Simulation summary

solid Cd(C6H12N2)(Me)2 (C6H12N2 has SMILES C1CN2CCN1CC2), molecular crystal, space group Pnma, 4 formula units per primitive cell | rev-vdW-DF2 | ⟨Cd–C⟩: 2.166 Å | ⟨Cd–N⟩: 2.589 Å | shortest intermolecular H···H distance: 2.10 Å | smallest intermolecular C–H separation: 2.85 Å | smallest intermolecular N–C separation: 3.57 Å | smallest intermolecular Cd–N separation: 2.75 Å